According to r2SCAN meta-GGA, TaLi$_{8}$O$_{6}$ (#2) has a formation energy of -2.19 eV/atom. At the HSE06 hybrid DFT level, SnIn$_{2}$O$_{5}$ (#62) shows a formation energy of -1.57 eV/atom.